When BH3(a) → BH2(a) + H(a) on the Mo(110) surface with a preadsorbed boron density of 23.2 atoms/nm² (1.12 nm² cell) is calculated with rev-vdW-DF2, the length of the breaking B-H bond in the transition state is 1.61 Å, the TS imaginary mode frequency with a frozen slab (absolute value) is 325 cm-1, the q_Bader(ads) at the TS is -0.18 e and the ZPE correction to E_a,fwd is -0.07 eV.